First-principles data

Task: estimate the isotropic Eliashberg theory in PBEsol result for molybdenum phosphide (I41md, tetragonal).
Answer: superconducting temperature by isotropic Eliashberg theory 2.6 K